[DFT-r2SCAN] Co4GaGe3 (space group R3), (10-11) surface: surface energy = 1.41 J/m²
[DFT-r2SCAN] CdCrO4 (space group Cmcm), (011) surface, no spin: surface energy = 0.45 J/m²
[r²SCAN+rVV10] BCaFe (space group P4/nmm, #129) (remark: the magnetic order is undecided): net moment = 0.34 μB per atom
[diffusion Monte Carlo on cohesion (with LDA's fixed nodes)] SbScTe3 (space group Pnma, #62): cohesive energy by diffusion Monte Carlo = 3.549 eV per atom